Calculated properties

α-cristobalite SiO₂(101) surface with 4.9 single silanol groups per nm², band of the O-H stretch of hydrogen-bonded OH bonded to Hf and Si (one mode per cell) at the reacting site before the step O-HfCl3* + Me2NNH2 → O-HfCl2(NHNMe2)* + HCl (earlier: HfCl4 binds at O-H and loses Cl as HCl), 1.6 nm² surface cell by rev-vdW-DF2 -> average length of the stretching bonds 0.990 Å
(0001) surface of β-Si₃N₄ bearing 6.0 NH₂ and 6.0 NH per square nanometer, band of the antisymmetric C-H stretch of CH3 bonded to N (the lower in wavenumber of 2 such; 2 modes per cell) at the reacting site before the step N-Hf(NH2)(NEtMe)2* + NH3 → N-Hf(NH2)2(NEtMe)* + HNEtMe (earlier: Hf(NEtMe)4 binds at N-H and loses NEtMe as HNEtMe, then NH3 replaces the grafted group's NEtMe with NH2, releasing HNEtMe), 1.5 nm² surface cell by r2SCAN+rVV10 -> average length of the stretching bonds 1.103 Å, Cartesian interatomic force constant along the bond 26.7 eV/Å²